Computed values

α-Al₂O₃ (R3̄c, rhombohedral), complex of Si incorporated on the Al sublattice and C incorporated on the O sublattice, charge state -3, C1 symmetry by HSE06 at r2SCAN's lattice → C–Si bond length at the defect 1.705 Å